DFT results

hybrid DFT (HSE06) gives PbAg2S2 (#164) (on the lattice of BaAg2S2) a calculated band-gap energy of 1.15 eV.